HSE06 hybrid DFT predicts that a neutral As-on-In antisite (site 7 of 7) in In7GaAsSb7 (space group Cm) (48-atom cell) has a calculated occupied-unoccupied gap of 0.000 eV.